Simulation summary

crystal; theory; interface energy [J m⁻²]
ZnO(10-10)–YGa2 interface; r2SCAN; -1.19
Ge(001)–ZrNi2Si2 interface; r2SCAN; 1.29